First-principles data

| Formula | Symmetry | System | Method | Result | measured |
|---|---|---|---|---|---|
| Zr3Si | P42/n | (110) surface, 7.7 Å film | DFT-LDA | electron work function 3.67 eV | - |
| AlGa3Sb4 | P-43m | - | LAK | E_mix (ref. GaSb and AlSb, both F-43m) 1.935 meV atom⁻¹ | - |
| InAgTe2(100) surface | P-42_1m | 11.0 Å thin film | DFT (PBE) | theoretical minimum direct band gap 0.457 eV | bulk InAgTe2 (I-42d): smallest direct gap = 1.12 eV (300 K, absorption) |
| Pt2Ga3 | P-3m1 | (0001) surface, 15.7 Å film | DFT (PBE) | electron work function 4.25 eV | - |